Simulation summary

formula & case & functional & remark & result \\
\hline
hydroxylated monoclinic ZrO$_2$ ($\bar{1}$11) facet with 4.5 μ-OH groups per nm² & surface Zr atom (bonded to 6 O, and to N of the adsorbate; 1.4 Å below the adsorbate-free surface's top heavy atom; one of 2 alike) beside intact adsorbed Ti(NMe2)4, adsorbate coverage of 0.75 per nm² & HSE06 ΔSCF on r2SCAN+rVV10 geometries & its lab check passed, but had no case like this; its calibration, in a metal, may not carry over; a bond of the surface opens; less sure for a transition metal in a compound & core-level Zr 3d5/2 binding energy (from the vacuum level of the adsorbate-free surface, calibrated to one measured line) 185.84 eV \\
reaction Ni(acac)2* → Ni(acac)* + acac* on Al/Ni-terminated NiAl(110) precovered with 1.2 acac per nm² & 1.64 nm² cell, acac: acetylacetonate & RPBE//rev-vdW-DF2 & the barrier may be far too high, as the path may not begin at the reactant's lowest pose; the path may rise further; only an estimate, as no saddle converged; the reactant is unbound in this method, so this means little; the top lies below the separated reactants or products & activation barrier from the adsorbed reactant -0.44 eV \\